{"compound": "(101)-oriented alpha-cristobalite SiO2 with 4.9 Q3 Si-OH surface sites per nm²", "system": "band of the torsion of OH bonded to Hf (the lower in wavenumber of 2 such; one mode per cell) at the reacting site before the step O-Hf(C5H5)(OH)2* + H2O → O-Hf(OH)3* + CpH (earlier: HfCp(NMe2)3 binds at O-H and loses NMe2 as HNMe2, then H2O replaces the grafted group's NMe2 with OH, releasing HNMe2 (twice)), 1.6 nm² per periodic cell", "method": "rev-vdW-DF2", "remark": "such values missed their lab check in r2SCAN+rVV10; less sure, as it couples to atoms that were held", "harmonic wavenumber [cm-1]": 456}